Calculated properties

- AuIrY2 [P4/mmm, #123]: r2SCAN calculated Eg^SOC 0.00 eV
- Sc2BaTe4 [Cmcm, #63]: HSE06 calculated minimum direct band gap 1.25 eV, calculated Eg^SOC 0.47 eV, calculated Eg^dir (with SOC) 1.09 eV
- EuSi6ON8 [Imm2, #44]: r2SCAN Si–O nearest-neighbor distance 1.62 Å, Si–N nearest-neighbor distance 1.68 Å, Eu–N nearest-neighbor distance 2.53 Å
- C2H12Cl4N6Zn [P-1]: r²SCAN+rVV10 mean Bader atomic volume of zinc 12.1 Å3, mean Bader atomic volume of carbon 4.3 Å3, mean Bader atomic volume of nitrogen 16.8 Å3, mean Bader atomic volume of hydrogen 3.2 Å3, mean Bader atomic volume of chlorine 32.7 Å3
- MnLi3F5 [P-1, #2]: HSE06 calculated minimum direct band gap 5.80 eV
- NiNbSi [Pnma, #62]: r2SCAN lightness (L*) 77, redness (a*) -1, yellowness (b*) 1, metric chroma C*ab 2
- InTi4SbN2 [P-6m2, #187]: r2SCAN bare plasma frequency ωpl 3.51 eV, √⟨v_F²⟩ 2.88 ×10⁵ m/s, ρ0λ product 13.0 ×10⁻¹⁶ Ω m², smallest principal plasma frequency 2.28 eV, largest principal value of ωp 3.99 eV, ρλ product along the best axis 9.92 ×10⁻¹⁶ Ω m²
- GaNi2La2 [Immm, #71]: r2SCAN ρλ along the worst axis 17.5 ×10⁻¹⁶ Ω m²